crystal & symmetry & case & theory & remark & result & lab value \\
\hline
B$_{2}$AsN & Cm & - & PET-MAD-S 1.6 (machine-learned potential) & - & volume 9 Å³/atom & - \\
wurtzite MgTe & - & (10$\bar{1}$0) surface plane, 8.0 Å film & PBE+D3(BJ) & - & calculated band gap 2.5 eV & bulk MgTe (β, wurtzite, P63mc): band gap 3.49 eV (direct) \\
LiCo$_{3}$Fe$_{3}$Si$_{3}$Ge & R3m & - & PBE & - & calculated band gap 0.0 eV & - \\
Bi$_{2}$BrCl$_{2}$I$_{3}$ & - & atomically thin sheet & HSE06@PBE & doubtful & electron affinity 3.8 eV & - \\